Simulation summary

According to HSE06, NaHF2 [#58] has a theoretical smallest direct gap of 9.32 eV, a mass per unit volume of 2.28 g/cm3 and a decomposition energy (negative if stable) of -30 meV per atom. In experiments on NaHF2 (R-3m), the density is 2.14 g/cm³.
According to r2SCAN, LaKGeSe4 [#4] has a theoretical smallest direct gap of 2.12 eV.
According to HSE06, thallium scandium selenide (TlScSe2) [#164] has a theoretical smallest direct gap of 2.18 eV.
According to HSE06, CdLaAsO [#129] has a theoretical smallest direct gap of 1.84 eV.
According to PBE0, RbTaO2(OH)2 [P31m] has a theoretical smallest direct gap of 6.21 eV and a mass per unit volume of 5.60 g/cm3.
At the HSE06 level, cesium thorium bromide (Cs2ThBr6) [#225] shows a theoretical smallest direct gap of 5.25 eV.
According to HSE06, potassium nickel platinum telluride (K2NiPt2Te4) [#69] has a theoretical smallest direct gap of 1.23 eV.
According to LDA, calcium magnesium tungsten oxide (Ca2MgWO6) [#146] has a theoretical smallest direct gap of 3.48 eV and a bandgap calculated with spin–orbit coupling (SOC) of 3.42 eV.